DFT results

Compound, System, Functional, Remark, Result
hydrogenated amorphous silicon-carbon alloy (a-SiC:H) with 42 at.% H (model composition Si40C44H60), "reaction Si-Si + CH3OH → Si-OCH3 + H-Si of one molecule with one Si-Si bond, typical 2.47 Å Si–Si bond, attacked Si bonded to 3 C and 1 Si, leaving Si to 3 C and 1 Si at angles 101°, 110°, 119° to the bond, transition state", r2SCAN+rVV10, the glass is a bond-switching model, imaginary frequency (rest of the glass fixed) 322 cm^-1; distance between the attacked and leaving Si atoms 3.02 Å; Si–O_mol distance at the attacked Si 1.97 Å; distance between the O of the molecule and the transferred H 1.06 Å; distance between the leaving Si and the transferred H 2.05 Å
amorphous SiO2 containing one OH for every six silicon atoms (simulated as Si36O75H6), "reaction Si-O + HBr → Si-Br + H-O of one molecule with one Si-O bond, transition structure for scission of a representative 1.61 Å bond in a 156° Si–O–Si bridge, target Si bound to 4 O, departing O to 2 Si", r2SCAN+rVV10, the glass is a bond-switching model, imaginary frequency (rest of the glass fixed) 152 cm^-1; internuclear distance r between the attacked silicon and the leaving oxygen 1.87 Å; Si–Br_mol distance at the attacked Si 2.80 Å; distance between the Br of the molecule and the transferred H 1.99 Å; distance between the leaving O and the transferred H 1.04 Å
amorphous hydrogenated silicon-rich nitride (SiN:H) with 13 atomic percent hydrogen (simulation cell Si52N56H16), "reaction Si-H + HBr → Si-Br + H2 of one molecule with one Si-H bond, at one 1.49 Å bond picked as typical, with the attacked Si bonded to 2 H and 2 N, and the leaving H to 1 Si, at the transition state", r2SCAN+rVV10, the glass is a bond-switching model, imaginary frequency (rest of the glass fixed) 299 cm^-1; internuclear distance r between the attacked silicon and the leaving hydrogen 1.69 Å; Si–Br_mol distance at the attacked Si 2.89 Å; distance between the Br of the molecule and the transferred H 1.80 Å; r(H···H) between the transferring and leaving atoms 0.90 Å
glassy SiO_x at x = 1.75 (Si40O70 structural model), "reaction Si-O + H2 → Si-H + H-O of one molecule with one Si-O bond, at one 1.63 Å bond picked as typical, with the attacked Si bonded to 3 O and 1 Si, and the leaving O to 2 Si at an angle of 144° to the bond, at the transition state", r2SCAN+rVV10, the glass is a bond-switching model, imaginary frequency (rest of the glass fixed) 742 cm^-1; internuclear distance r between the attacked silicon and the leaving oxygen 1.93 Å; distance from the molecule-derived attacking H to the attacked Si site 1.65 Å; distance of the transferred hydrogen from the incoming molecule's attacking hydrogen 1.25 Å; distance between the leaving O and the transferred H 1.08 Å
amorphous Ta2O5, "reaction Ta-O + H2S → Ta-SH + H-O of one molecule with one Ta-O bond, at one 1.94 Å bond picked for a low product, with the attacked Ta bonded to 6 O, and the leaving O to 2 Ta at an angle of 133° to the bond, at the transition state", r2SCAN+rVV10, a learned potential made the glass; other bonds change too; the attacked bond doesn't fully break; a higher saddle may lie on the way, imaginary frequency (rest of the glass fixed) 1621 cm^-1; internuclear distance r between the attacked tantalum and the leaving oxygen 2.01 Å; Ta–S_mol distance at the attacked Ta 3.00 Å; distance between the S of the molecule and the transferred H 1.77 Å; distance between the leaving O and the transferred H 1.42 Å
organosilicate glass (SiCOH) with one methyl group to each Si (modelled as Si22C22O33H66), "reaction Si-CH3 + H2S → Si-SH + CH4 of one molecule with one Si-CH3 bond, at one 1.85 Å bond picked as typical, with the attacked Si bonded to 3 O and 1 C, and the leaving C to 3 H and 1 Si at angles of 110°, 111° and 112° to the bond, at the transition state", r2SCAN+rVV10, the glass is a bond-switching model, imaginary frequency (rest of the glass fixed) 362 cm^-1; internuclear distance r between the attacked silicon and the leaving carbon 2.21 Å; Si–S_mol distance at the attacked Si 2.74 Å; distance between the S of the molecule and the transferred H 1.95 Å; distance between the leaving C and the transferred H 1.22 Å
a-CaMgSi2O6, "reaction Ca-O + HF → Ca-F + H-O of one molecule with one Ca-O bond, saddle-point configuration, typical Ca–O bond 2.43 Å, attacked Ca with 7 O, leaving O bonded to 1 Si and 3 Ca, angles to the bond 105°, 110° and 117°", r2SCAN+rVV10, a learned potential made the glass; other bonds change too, imaginary frequency (rest of the glass fixed) 209 cm^-1; internuclear distance r between the attacked calcium and the leaving oxygen 2.54 Å; Ca–F_mol distance at the attacked Ca 2.89 Å; distance between the F of the molecule and the transferred H 0.97 Å; distance between the leaving O and the transferred H 1.68 Å